Task: estimate the r²SCAN result for B at the Σ5 (210)[001] symmetric tilt grain boundary in fcc Ir (interstitial, 6.05 solute atoms per nm²) (remark: the solute changed the boundary's structure).
Answer: shortest B-Ir distance 2.06 Å, Bader charge of the B solute 0.41 e and expansion normal to the boundary, relative to the clean one 0.29 Å